Computed values

Ir4 Mn1 Si3 Y2 [P4̄m2] by r2SCAN (remark: not the ground state) => lattice parameter along the a axis 4.064 angstrom, cell parameter along the c axis 10.19 angstrom
Lu4CO3 [Pm-3m] by r2SCAN => lattice parameter along the a axis 4.726 angstrom, mass density 11.95 g/cm³, ⟨d_NN⟩ 2.363 angstrom, avg. distance from C to its 6 NNs 2.363 angstrom